With r²SCAN+rVV10//rev-vdW-DF2, we obtain for BH2 adsorbed on Ru(0001) (remark: the same calculation in rev-vdW-DF2 missed its lab check) a formation energy (against BH3(g) and H2(g)) of -2.56 eV.